DFT-r2SCAN gives Pb$_{18}$InTi$_8$Zr$_{24}$C$_{16}$As (P3m1) a volume per atom of 18.8 Å³ per atom. r²SCAN+rVV10 gives Tl$_2$KRbTe$_4$ (I422) a bulk elastic modulus of 20 GPa. r²SCAN+D4 gives Cu$_2$BiAsS$_4$ (Pmn2$_1$) a density of 5.54 g/cm3 and an energy relative to the most stable decomposition products of 68 meV atom⁻¹. r²SCAN+rVV10 gives ReTeSe (P$\bar{1}$) a bulk elastic modulus of 50 GPa. DFT-r2SCAN predicts that Sr$_3$Ge$_2$As$_4$ (C2/c) has a density of 4.74 g/cm3, an energy relative to the most stable decomposition products of 22 meV atom⁻¹ and an atomisation energy per atom of 3.67 eV/atom. r²SCAN+rVV10 gives RbAuO$_4$H$_4$ (C2/m) a volume per atom of 11.5 Å³ per atom. DFT-r2SCAN gives ThYSi$_2$ (021) (Cmcm) (remark: on (021), next to Si, Th and Y) a r2SCAN N$_2$* dissociation barrier of 0.45 eV and a r2SCAN energy of N$_2$ fragments coadsorbed on neighboring sites of -2.03 eV. r²SCAN+rVV10 gives AlZnPt$_2$ (221) (P4/mmm) a γ$_{surf}$ of 1.90 J/m2.